First-principles data

At the DFT-r2SCAN level, the (105) surface plane of Cu2La3 in I4/mmm, tetragonal shows a surface energy σ of 0.8 J/m².
According to DFT-r2SCAN, the (40-1) surface plane of La2BC in C2/m, monoclinic has a surface energy σ of 0.9 J/m².
At the DFT-r2SCAN level, the (111) surface of Sr2Sn3O8 in C2/m shows a surface energy σ of 1.1 J/m².
At the r²SCAN+rVV10 level, the (20-1) surface plane of BeSiAsP in Cc, monoclinic shows a surface energy σ of 1.2 J/m².
According to DFT-r2SCAN, the (010) surface plane of TaMgLaSrO6 in Pc, monoclinic has a surface energy σ of 1.4 J/m².
At the DFT-r2SCAN level, the (311) surface of Mn2Fe3 in C2/c shows a surface energy σ of 1.8 J/m².
According to DFT-r2SCAN, the (11-1) surface plane of TaGa11La6O28 in C2, monoclinic (remark: perhaps lowered by a distortion) has a surface energy σ of 1.2 J/m².
According to r²SCAN+rVV10, the (111) surface plane of thortveitite-type scandium pyrogermanate in C2/m, monoclinic has a surface energy σ of 1.3 J/m².
At the DFT-r2SCAN level, the (101) surface plane of V8N in P4_2/mnm, tetragonal shows a surface energy σ of 3.0 J/m².
According to DFT-r2SCAN, the (110) surface of Ti3P in P42/n has a surface energy σ of 2.0 J/m².
According to DFT-r2SCAN, the (101) surface plane of Sn2AlZr5 in I4/mcm, tetragonal has a surface energy σ of 1.7 J/m².
At the DFT-r2SCAN level, the (111) surface plane of wolframite-type scandium niobate shows a surface energy σ of 1.3 J/m².